First-principles data

Q: What does SG4 give for Au4 Bi4 O4 S3 Se1 (Imm2) (remark: doubtful: it includes the strain energy of another functional's geometry)?
A: The AuBiOS–AuBiOSe mixing energy (Cmme endmembers as reference) is 2.021 meV atom⁻¹.

Task: estimate the BLYP result for Au2Bi2O2SeS (Imma) (remark: doubtful: it includes the strain energy of another functional's geometry).
Answer: AuBiOS–AuBiOSe mixing energy (Cmme endmembers as reference) 5.197 meV atom⁻¹